Calculated properties

According to HSEsol, tetragonal NaAuC₂(1 1 0) (P4/mmm, tetragonal) (5.3 Å thick film) has an electron affinity χ of 3.27 eV.
According to HSE, the (100) surface of BaAu4As2 (C2/m) (12.0 Å film) (remark: doubtful: it includes the strain energy of another functional's geometry) has a surface formation energy of 0.50 J/m².
According to r²SCAN, the (110) surface of Ag2CdSiSe2Te2 (Fmm2) (12.1 Å film) (remark: doubtful: the cells may differ in a second way, such as a distortion that only some of them made, so their differences needn't come from the stated change) has a VBM depth below vacuum of 5.71 eV.
According to r²SCAN, tetragonal SrPtAl₆ (P4/mmm, tetragonal) has a density of states within about 0.4 eV of the Fermi energy of 0.276 states/eV per atom.